Calculated properties

With r²SCAN, we obtain for VNiCo$_4$S$_8$ (#160) ((0001) plane strained biaxially by +1%) a strain perpendicular to the (0001) plane of -0.757 %.